* gas-phase dissociation GeMe(NH2) → Ge(NH2) + CH3: ωB97M-V//ωB97X-D3(BJ) (remark: not checked against measurements) BDE at 0 K 2.75 eV
* gas-phase dissociation SiMe2F(NHSiMe3) → SiMeF(NHSiMe3) + CH3: PBE0-D3(BJ)//ωB97X-D3(BJ) (remark: not checked against measurements) BDE at 0 K 3.93 eV
* loss of NH2 from RhF2(NH2) to give RhF2 in the gas phase: r²SCAN-D4//ωB97X-D3(BJ) (remark: not checked against measurements; a ground state's spin is unsure) BDE at 0 K 2.20 eV
* removal of one bromine atom from an isolated MoOBr3 molecule to leave MoOBr2: PBE0-D3(BJ)//ωB97X-D3(BJ) (remark: not checked against measurements) BDE at 0 K 2.78 eV
* removal of one chlorine atom from an isolated YCl3(PH3) molecule to leave YCl2(PH3): ωB97M-V//ωB97X-D3(BJ) (remark: not checked against measurements) BDE at 0 K 5.76 eV
* gas-phase dissociation BMe2(OH) → BMe(OH) + CH3: PBE0-D3(BJ)//ωB97X-D3(BJ) (remark: not checked against measurements) BDE at 0 K 4.28 eV
* removal of one chlorine atom from an isolated TiCl3 molecule to leave TiCl2: B2GP-PLYP-D3(BJ)//ωB97X-D3(BJ) (remark: not checked against measurements) BDE at 0 K 4.47 eV
* loss of SiH3O from SiH2(OSiH3) to give SiH2 in the gas phase: r²SCAN-D4//ωB97X-D3(BJ) (remark: not checked against measurements) BDE at 0 K 4.61 eV
* the gas-phase dissociation Mo(PF3)3 → Mo(PF3)2 + PF3: r²SCAN-D4//ωB97X-D3(BJ) (remark: not checked against measurements; a ground state's spin is unsure) BDE at 0 K 2.76 eV
* gas-phase dissociation SiH3(nBu) → SiH3 + nBu: B2GP-PLYP-D3(BJ)//ωB97X-D3(BJ) (remark: not checked against measurements) BDE at 0 K 3.55 eV
* removal of one chlorine atom from an isolated GeCl2(NH3) molecule to leave GeCl(NH3): ωB97M-V//ωB97X-D3(BJ) (remark: not checked against measurements) BDE at 0 K 4.18 eV
* gas-phase dissociation Ru(allyl)(CO)3 → Ru(allyl)(CO)2 + CO: r²SCAN-D4//ωB97X-D3(BJ) (remark: not checked against measurements) BDE at 0 K 1.40 eV
* unimolecular gas-phase decomposition of Mn(OH) to Mn + OH: ωB97M-V//ωB97X-D3(BJ) (remark: not checked against measurements) BDE at 0 K 3.10 eV
* the gas-phase dissociation AlHBr → AlH + Br: PBE0-D3(BJ)//ωB97X-D3(BJ) (remark: not checked against measurements) BDE at 0 K 3.12 eV
* gas-phase dissociation nHexNH2 → CH3CH2CH2CH2CH2 + CH2NH2, parent molecule: hexylamine: PBE0-D3(BJ)//ωB97X-D3(BJ) (remark: not checked against measurements) BDE at 0 K 3.31 eV
* removal of one oxygen atom from an isolated CrOBr3 molecule to leave CrBr3: r²SCAN-D4//ωB97X-D3(BJ) (remark: not checked against measurements) BDE at 0 K 4.74 eV